Computed values

When GaInSnTe3 (Fmm2, #42) is calculated with PBEsol, the density of states within about 0.4 eV of the Fermi level is 0.422 states/eV per atom.
We ran HSE06 on Cu2Ga2SeTe3 (C2, #5) and found that its theoretical widest gap near the Fermi level is 1.295 eV and its theoretical gap between filled and empty levels is 1.295 eV.
We ran vdW-DF3-opt2 on the Mo5W4Zr(1 1 0) surface (P4/mmm, #123) (d_slab = 8.9 Å) (remark: doubtful: it includes the strain energy of another functional's geometry) and found that its surface energy is 3.06 J/m².
When Al3Ga2Ti (P-4m2, #115) is calculated with HSE06, the density of states within about 0.4 eV of the Fermi level is 0.332 states/eV per atom.
When a Sc_Sn center in As4CdGa2Sn (I-42m, #121) (substitution level 1/5) is calculated with r2SCAN, the lattice constant a is 5.838 Å, the lattice constant c is 11.90 Å, the mean distance from the doped site to its 4 nearest neighbours is 2.608 Å and the change in volume per atom is -0.185 %.
When black P2Zn is calculated with LDA (remark: doubtful: it includes the strain energy of another functional's geometry), the energy of formation is -0.16 eV per atom. Experimentally, P2Zn (tetragonal, P41212) has a formation enthalpy of -101.7 kJ/mol (298 K).
When a Sb_Ge center (next to 3 Ge, 2 Ni, 2 Pd and 2 Zr) in Ge4NiPdZr2 (Pm, #6) (substitution level 1/16) is calculated with LDA, the density of states within about 0.4 eV of the Fermi level is 0.412 states/eV per atom.
When a neutral Nb_Mo center in MoNbS6W (P3m1, #156) (supercell of 36 atoms) is calculated with r2SCAN+D3(BJ), the mean outward shift of the defect site's first shell of neighbours is 0.028 Å and the largest shift of a host atom is 0.038 Å.
We ran PBEsol+D3(BJ) on a neutral Vac_Al center (site 1 of 3) in Al3As4In (I212121, #24) (32-atom supercell, referenced to the pure elements) (remark: doubtful: it includes the strain energy of another functional's geometry) and found that its defect formation energy is 3.93 eV.
We ran PBEsol on CoIr5Rh4 (P4/mmm, #123) and found that its lowest optical phonon at the zone centre (negative if imaginary) is 62.00 cm⁻¹.
When PS2SeZn (C2/m, #12) is calculated with HISS+SOC, the theoretical band gap is 3.35 eV.
We ran rVV10 on a Sb_S center (next to 2 Sn and 1 Zr) in S8Sn2TiZr (P2/m, #10) (substitution level 1/16) and found that its substitution energy is 0.79 eV.